formula & space group & functional & remark & theoretical density [g/cc] & measured \\
\hline
Cu$_3$O$_4$ & P2$_1$/c, No. 14 & DFT-r2SCAN & - & 5.96 & - \\
Ag$_2$Nb$_4$O$_{11}$ & R3c, No. 161 & DFT-r2SCAN & elastically unstable & 6.12 & - \\
Sr$_2$Pt$_3$AlGe$_4$ & P$\bar{4}$m2, No. 115 & DFT-r2SCAN & - & 9.05 & - \\
SrCa$_2$V$_2$O$_8$ & R$\bar{3}$m, No. 166 & DFT-r2SCAN & elastically unstable & 3.89 & - \\
KCu2Mg2V3O12 & C2/c & DFT-r2SCAN & - & 3.80 & - \\
PtAlTeO$_6$ & P4$_2$nm, No. 102 & DFT-r2SCAN & - & 7.55 & - \\
La$_3$Y$_2$Mg & P4/mmm, No. 123 & DFT-r2SCAN & - & 4.94 & - \\
CoAlTeO6 & C2/c & r²SCAN+U & - & 5.65 & - \\
orthorhombic Ag3RuF8 & C222, orthorhombic & DFT-r2SCAN & elastically unstable & 4.42 & - \\
ZrV$_2$ & P6$_3$/mmc, No. 194 & DFT-r2SCAN & elastically unstable & 6.28 & ZrV2 (Fd-3m): density 6.4 g/cm³ \\
Cu3PO4 & P-43m & DFT-r2SCAN & - & 5.31 & - \\
Ga$_2$SnGeS$_6$ & Fdd2, No. 43 & r²SCAN+rVV10 & - & 3.68 & density 3.651 g/cm³ (orthorhombic, calculated from X-ray cell) \\
Sc$_3$RhN & Cmcm, No. 63 & DFT-r2SCAN & elastically unstable & 5.18 & - \\
CuC$_8$H$_{16}$S$_4$I & I4, No. 79 & r²SCAN+rVV10 & - & 2.24 & - \\
CsAu$_2$F$_7$ & C2/c, No. 15 & DFT-r2SCAN & - & 5.80 & - \\
BaUI6 & Cc & r²SCAN+rVV10 & - & 5.03 & - \\
V$_2$MoSe$_4$S$_2$ & P3m1, No. 156 & r²SCAN+rVV10 & - & 5.27 & - \\
La$_2$NiCu$_3$Sn$_4$ & P$\bar{4}$m2, No. 115 & DFT-r2SCAN & - & 7.84 & - \\
tetragonal SrHfO$_3$ & - & DFT-r2SCAN & - & 7.63 & SrHfO3 (perovskite): density 7.74 g/cm³ (from unit-cell volume) \\
CeZn$_{11}$ & I4$_1$/amd, No. 141 & DFT-r2SCAN & - & 7.63 & density 7.32 g/cm³ (BaCd11 type, X-ray density, X-ray powder diffraction) \\
BaLaMgSbO6 & F-43m & DFT-r2SCAN & - & 6.63 & - \\
Sc$_3$Pd$_4$Cu & R$\bar{3}$m, No. 166 & DFT-r2SCAN & elastically unstable & 7.80 & - \\
La$_2$Ni$_4$PtAs$_3$ & P$\bar{4}$m2, No. 115 & DFT-r2SCAN & - & 9.06 & - \\
Ba$_8$MgZn$_2$ & C2/m, No. 12 & DFT-r2SCAN & - & 4.02 & - \\